- RuNb2O7 (P21212): r2SCAN+rVV10 density 5.81 g/cm³, energy above competing phases 34 meV/atom, cohesive energy 6.41 eV/atom, states at Fermi level 0.15 per eV per atom
- BaCa2P2 (P-3m1): r2SCAN+rVV10 volume 30.5 Å³ per atom
- Fe8Rh7Ag (Pm-3m), (100) surface: r2SCAN meta-GGA surface energy 2.12 J/m²
- Nb4Mn5Ge3 (C2/m), double counting: fixed, bands: pbesol, kelvin: 600: PBEsol+DMFT at 600 K with a fixed double counting, paramagnetic paramagnet's gap by DMFT 0.0 eV, mass enhancement by DMFT 3.07, electronic heat capacity coefficient γ by DMFT, per formula unit 154.3 mJ/(mol K²), paramagnet's largest lasting local moment along one axis by DMFT 1.65 μB, largest instantaneous local moment along one axis by DMFT 2.54 μB
- Sn3Se5 (Pnma): r2SCAN+rVV10 density 5.61 g/cm³, energy above competing phases 31 meV/atom, cohesive energy 3.41 eV/atom, states at Fermi level 0.10 per eV per atom
- YRhGe (Pnma): r2SCAN+rVV10 shear modulus 62 GPa, Young's modulus 162 GPa
- BaSr2Tc2O7 (I4/mmm): r2SCAN meta-GGA largest atomic moment 1.49 μB, magnetisation 0.00 T, lead of parallel spins over the best other order -350 meV per magnetic atom
- Cs2KScF6 (Fm-3m): r2SCAN meta-GGA energy of formation -3.60 eV per atom
- Sn2O (P4/nmm): r2SCAN+rVV10 volume 20.6 Å³ per atom
- NaRuO3 (R-3c): r2SCAN meta-GGA net moment 0.00 μB per atom
- TaRh3Ge3 (P1): r2SCAN meta-GGA volume 16.2 Å³ per atom
- NiIn2Sb3 (P2): r2SCAN+rVV10 volume 28.6 Å³ per atom